formula & case & method & remark & result \\
\hline
Br solute at the Σ3 (111)[1-10] STGB in fcc Cu & substitutional solute on the Cu sublattice at the boundary plane, 0.66 nm²/solute & r²SCAN & this method missed its lab check & segregation energy from a substitutional site in bulk Cu (negative if bound) 0.03 eV \\
Na at the coincidence interface of Cu(111) with bcc Ta(110) & one solute atom per 0.78 nm², matched at 14:10 surface cells, rotated by 10.2°, Ta strained by 3.1% and -2.7% & PBEsol & not checked against measurements; an idealized interface, with no sites tried inside the Ta & segregation energy from a substitutional site in bulk Cu (negative if bound) (most stable site) -0.25 eV \\
hafnium at the coincidence-lattice interface of copper (111) with the oxygen-terminated (0001) face of α-quartz SiO$_2$ & substituting on the most open Cu site, one solute atom per 0.66 nm², matched at 4:1 surface cells, rotated by 0°, SiO$_2$ strained by 2.8% and 2.8% & r²SCAN & not checked against measurements; an idealized interface, with no sites tried inside the SiO2; may depend strongly on the coverage; the solute relaxes over 1 Å off that site & segregation energy from a substitutional site in bulk Cu (negative if bound) -4.29 eV \\
Nb at the coincidence interface of Cu(111) with N-terminated WC-type TaN(0001) & one solute atom per 0.66 nm², matched at 4:3 surface cells, rotated by 30°, TaN strained by -0.6% and -0.6% & r²SCAN & not checked against measurements; an idealized interface, with no sites tried inside the TaN; may depend strongly on the coverage; the two sides sheared, so it depends on the coverage & segregation energy from a substitutional site in bulk Cu (negative if bound) (most stable site) -2.95 eV \\
In at the coincidence interface of Cu(001) with TiN(001) & substituting for Cu 1.3 Å from the interface plane, one solute atom per 0.83 nm², matched at 13:9 surface cells, rotated by 33.7°, TiN strained by 1.5% and 1.5% & r²SCAN & not checked against measurements; an idealized interface, with no sites tried inside the TiN & segregation energy from a substitutional site in bulk Cu (negative if bound) -0.36 eV \\
antimony at the commensurate interface between Cu(111) and the Ta-terminated (0001) surface of trigonal Ta$_2$N & A = 0.72 nm² per solute, coincidence lattice of 13:9 surface meshes, azimuthal rotation 13.9°, Ta$_2$N strained by -1.2% and -1.2% & RPBE & not checked against measurements; an idealized interface, with no sites tried inside the Ta2N & segregation energy from a substitutional site in bulk Cu (negative if bound) (most stable site) -0.37 eV \\
interfacial Ti in a coherent heterostructure of Cu(111) and two h-BN layers & A = 0.66 nm² per solute, coincidence lattice of 1:1 surface meshes, azimuthal rotation 0°, BN strained by 0.7% and 0.7% & r2SCAN+rVV10 & not checked against measurements; an idealized interface, with no sites tried inside the BN & segregation energy from a substitutional site in bulk Cu (negative if bound) (most stable site) -0.04 eV \\
interfacial W at coincident Cu(111)/3C-SiC(-1-1-1) (C-terminated) & substituting for Cu 0.8 Å from the interface plane, one solute atom per 0.72 nm², matched at 13:9 surface cells, rotated by 13.9°, SiC strained by -1.4% and -1.4% & r²SCAN & not checked against measurements; an idealized interface, with no sites tried inside the SiC & segregation energy from a substitutional site in bulk Cu (negative if bound) -0.40 eV \\